DFT results

* gas-phase dissociation SnMe(OH)3 → Sn(OH)3 + CH3: PBE0-D3(BJ)//ωB97X-D3(BJ) (remark: not checked against measurements) dissociation energy at 0 K 2.82 eV
* gas-phase dissociation SbMe2(NCO) → SbMe2 + NCO: ωB97M-V//ωB97X-D3(BJ) (remark: not checked against measurements) dissociation energy at 0 K 3.49 eV
* gas-phase dissociation ZnCl2(NCMe) → ZnCl(NCMe) + Cl, NCMe: acetonitrile: r²SCAN-D4//ωB97X-D3(BJ) (remark: not checked against measurements) dissociation energy at 0 K 4.55 eV
* gas-phase dissociation Ru(C2Me2)(CO)4 → Ru(C2Me2)(CO)3 + CO, C2Me2: 2-butyne: r²SCAN-D4//ωB97X-D3(BJ) (remark: not checked against measurements) dissociation energy at 0 K 0.95 eV
* gas-phase dissociation MoCpH(CO)2 → MoH(CO)2 + Cp: ωB97M-V//ωB97X-D3(BJ) (remark: not checked against measurements; a ground state's spin is unsure) dissociation energy at 0 K 4.36 eV
* the gas-phase dissociation Ru(MeCp)H → RuH + MeCp: PBE0-D3(BJ)//ωB97X-D3(BJ) (remark: not checked against measurements) dissociation energy at 0 K 3.58 eV
* cleavage of the SeF4–F bond in gas-phase SeF5: CCSD(T)//ωB97X-D3(BJ) (remark: not checked against measurements) dissociation energy at 0 K 1.20 eV
* the gas-phase dissociation MoO2H → MoO2 + H: CCSD(T)//ωB97X-D3(BJ) (remark: not checked against measurements; some of this molecule's thresholds have a large triples correction) dissociation energy at 0 K 3.06 eV
* gas-phase dissociation Sn(dmamp) → Sn + dmamp, dmamp: 1-dimethylamino-2-methyl-2-propoxo: r²SCAN-D4//ωB97X-D3(BJ) (remark: not checked against measurements; an atom's spin-orbit lowering may be too small) dissociation energy at 0 K 3.51 eV
* gas-phase dissociation In(CH2SiMe3)Cl2 → In(CH2SiMe3)Cl + Cl: r²SCAN-D4//ωB97X-D3(BJ) (remark: not checked against measurements) dissociation energy at 0 K 3.85 eV
* the gas-phase dissociation ReBr3 → ReBr2 + Br: CCSD(T)//ωB97X-D3(BJ) (remark: not checked against measurements) dissociation energy at 0 K 2.59 eV
* gas-phase dissociation SiMe3(OCH2CF3) → SiMe3 + OCH2CF3: B2GP-PLYP-D3(BJ)//ωB97X-D3(BJ) (remark: not checked against measurements) dissociation energy at 0 K 5.15 eV
* gas-phase dissociation Ga(acac)3 → Ga(acac)2 + acac, acac: acetylacetonato: PBE0-D3(BJ)//ωB97X-D3(BJ) (remark: not checked against measurements) dissociation energy at 0 K 3.99 eV
* gas-phase AlH(OH) fragmentation yielding AlH and OH: r²SCAN-D4//ωB97X-D3(BJ) (remark: not checked against measurements) dissociation energy at 0 K 4.25 eV
* cleavage of the B(OH)–F bond in gas-phase BF(OH): r²SCAN-D4//ωB97X-D3(BJ) (remark: not checked against measurements) dissociation energy at 0 K 5.44 eV
* the gas-phase dissociation Ge2H6 → GeH2(GeH3) + H: CCSD(T)//ωB97X-D3(BJ) (remark: not checked against measurements) dissociation energy at 0 K 3.51 eV